First-principles data

formula	system	method	remark	Bader net atomic charge of the reacting Ru at the saddle point [e]	Bader net atomic charge of the reacting C at the saddle point [e]	Bader net atomic charge of the reacting H at the saddle point [e]
bare Ru(0001) surface	reaction Rh(acac)3 → C15H20O6Rh* + H* (by C-H scission; Rh(acac)3 = tris(acetylacetonato)rhodium) at a full inhibitor layer of (dimethylamino)trimethylsilane (bound by SiMe3(NMe2) → SiC5H14N* + ½ H2; 1.9 per nm²), less one molecule per cell,, supercell area of 1.57 nm²	r2SCAN+rVV10	an unconfirmed saddle	0.07	-0.10	-0.03